Computed values

| formula | symmetry | system | functional | remark | result | experiment |
|---|---|---|---|---|---|---|
| rhombohedral La₂Ge₂Se | R3̄m | - | AM05 | - | density of states N(E) averaged over approximately EF ± 0.2 eV 0.382 states/eV per atom | - |
| orthorhombic InBPAs | Pmm2 | - | MS-PBEl | - | density of states N(E) averaged over approximately EF ± 0.2 eV 0.034 states/eV per atom | - |
| Sr2Au3Si | R-3m | - | GGA-PBEsol | - | density of states N(E) averaged over approximately EF ± 0.2 eV 0.371 states/eV per atom; modulus of rigidity (Hill average) 31.49 GPa; modulus of elasticity (Hill average) 83.47 GPa; elastic stiffness c11 125.4 GPa; elastic stiffness c12 57.58 GPa; elastic stiffness c13 57.44 GPa | - |
| tetragonal MoRu₂Si | P4/mmm | - | BEEF-vdW | - | density of states N(E) averaged over approximately EF ± 0.2 eV 0.620 states/eV per atom; mean carrier speed at the Fermi energy 4.987 10⁵ m/s | - |
| orthorhombic W₂MoC₂Si | Amm2 | - | r2SCAN+SOC | - | density of states N(E) averaged over approximately EF ± 0.2 eV 0.401 states/eV per atom | - |
| tetragonal TiTa₂W | P4/mmm | - | r²SCAN | - | density of states N(E) averaged over approximately EF ± 0.2 eV 1.331 states/eV per atom; mean carrier speed at the Fermi energy 4.113 10⁵ m/s | - |
| ilmenite-type MnIrO₃ | - | - | r²SCAN | not the ground state | density of states N(E) averaged over approximately EF ± 0.2 eV 0.784 states/eV per atom; maximum local spin moment 3.872 μ_B | - |
| SrGaB2O6 | R-3 | +1% biaxial strain in the (0001) plane | r2SCAN+D4 | - | density of states N(E) averaged over approximately EF ± 0.2 eV 0.750 states/eV per atom; strain energy Es 1.454 meV per atom; average of the two in-plane principal stresses (tension taken as positive) 2.032 GPa | - |
| orthorhombic MgSn₂Bi₂ | Cmc2₁ | - | r²SCAN | doubtful: it relaxed to a cell whose proportions differ from the given one's by over 8% | density of states N(E) averaged over approximately EF ± 0.2 eV 0.321 states/eV per atom | - |
| tetragonal ZnPtAl₅ | P4/mmm | - | HISS | doubtful: the k-mesh, or the interpolation on it, may be too coarse | density of states N(E) averaged over approximately EF ± 0.2 eV 0.364 states/eV per atom | - |
| tetragonal La₂N | P4/mmm | in the La₂O lattice | HSE | - | density of states N(E) averaged over approximately EF ± 0.2 eV 0.557 states/eV per atom; mean carrier speed at the Fermi energy 6.037 10⁵ m/s | - |
| tetragonal Mg₂YPd₂ | I4/mmm | - | r2SCAN+rVV10 | - | density of states N(E) averaged over approximately EF ± 0.2 eV 0.477 states/eV per atom | - |
| ZrNbC2 | R-3m | - | LDA | - | density of states N(E) averaged over approximately EF ± 0.2 eV 0.310 states/eV per atom; mean carrier speed at the Fermi energy 6.397 10⁵ m/s | - |
| trigonal SnPbSi | P3̄m1 | in the SnGeSi lattice | HSE | - | density of states N(E) averaged over approximately EF ± 0.2 eV 0.234 states/eV per atom | - |
| hexagonal V₂GaN | P6₃/mmc | - | BLYP | - | density of states N(E) averaged over approximately EF ± 0.2 eV 0.812 states/eV per atom | - |
| β-Sn | I41/amd | +2.4% biaxial strain in the (100) plane | PBEsol+SOC | - | density of states N(E) averaged over approximately EF ± 0.2 eV 0.493 states/eV per atom; mean carrier speed at the Fermi energy 12.10 10⁵ m/s | - |
| tetragonal SrYAg₂ | P4/mmm | - | MS-B86bl | doubtful: the average over energy may be far from the value at the Fermi level itself, and can even change the other way | density of states N(E) averaged over approximately EF ± 0.2 eV 0.787 states/eV per atom | - |
| Mg2ZrAu4Ge | P4/mmm | - | OFR2 | - | density of states N(E) averaged over approximately EF ± 0.2 eV 0.388 states/eV per atom | - |
| hcp lead | - | C2/m starting geometry | LDA | - | density of states N(E) averaged over approximately EF ± 0.2 eV 0.517 states/eV per atom; mean carrier speed at the Fermi energy 12.35 10⁵ m/s; modulus of rigidity (Hill average) 13.97 GPa; modulus of elasticity (Hill average) 38.55 GPa; Voigt-Reuss-Hill Poisson ratio ν_VRH 0.380; polycrystalline P-wave velocity 2.465 km s⁻¹ | Pb (Fm-3m): shear modulus = 5.59 GPa (cast), Young's modulus = 16 GPa, Poisson's ratio = 0.45 (approximate); Pb (fcc, Fm-3m): longitudinal speed of sound = 2050 m/s (293 K) |
| tetragonal SrPd₂Si₂ | I4/mmm | - | r²SCAN | - | density of states N(E) averaged over approximately EF ± 0.2 eV 0.540 states/eV per atom; free-carrier plasma energy averaged over all directions 5.420 eV; basal-plane Drude plasma energy ħω_p 5.327 eV; free-carrier plasma energy in the c direction 5.601 eV; product of resistivity and electron mean free path, averaged over directions 10.97 10⁻¹⁶ Ω m²; basal-plane ρλ 10.58 10⁻¹⁶ Ω m² | - |
| orthorhombic Sr₂PdGe | Amm2 | in the Ba₂PdGe lattice | r²SCAN | - | density of states N(E) averaged over approximately EF ± 0.2 eV 0.535 states/eV per atom; mean carrier speed at the Fermi energy 3.818 10⁵ m/s; free-carrier plasma energy averaged over all directions 2.768 eV; product of resistivity and electron mean free path, averaged over directions 31.52 10⁻¹⁶ Ω m² | - |
| cubic CrAu₃ | Pm3̄m | - | vdW-DF2 | - | density of states N(E) averaged over approximately EF ± 0.2 eV 0.319 states/eV per atom; mean carrier speed at the Fermi energy 8.101 10⁵ m/s; spin polarization around the Fermi energy -21.68 %; modulus of rigidity (Hill average) 22.59 GPa; modulus of elasticity (Hill average) 62.54 GPa; elastic stiffness c11 111.0 GPa | - |
| hexagonal MgHf₂C | P6₃/mmc | - | SCAN | - | density of states N(E) averaged over approximately EF ± 0.2 eV 0.583 states/eV per atom | - |
| tetragonal Ba₂As | I4/mmm | (100) plane strained biaxially by +3% | r²SCAN | - | density of states N(E) averaged over approximately EF ± 0.2 eV 0.519 states/eV per atom; strain energy Es 14.24 meV per atom; average of the two in-plane principal stresses (tension taken as positive) 1.963 GPa | - |